{"formula": "trigonal CoNiCu₂Al₆", "sg": "No. 156", "xc": "PBEsol", "bulk modulus B [GPa]": 132}
{"formula": "Al3GaP4", "sg": "P-43m", "xc": "PET-MAD-S 1.6 (machine-learned potential)", "bulk modulus B [GPa]": 80}
{"formula": "orthorhombic HfZrN₂", "sg": "No. 51", "xc": "PBE", "bulk modulus B [GPa]": 255}
{"formula": "rhombohedral Li₄TaBiNb₂O₁₂", "sg": "No. 146", "xc": "SevenNet-0 (machine-learned potential)", "bulk modulus B [GPa]": 95}
{"formula": "HfZrC2", "sg": "P4/mmm", "xc": "r2SCAN", "bulk modulus B [GPa]": 238}
{"formula": "LiGaSSe", "sg": "Pmn21", "xc": "PET-OMat-S (machine-learned potential)", "remark": "doubtful: the cell is unstable against strain in DFT", "bulk modulus B [GPa]": 35}
{"formula": "In2SeS", "sg": "R3m", "xc": "BLYP+D3", "bulk modulus B [GPa]": 33}
{"formula": "tetragonal Si₃Ge", "sg": "No. 115", "xc": "GFN1-xTB (tight binding)", "bulk modulus B [GPa]": 81}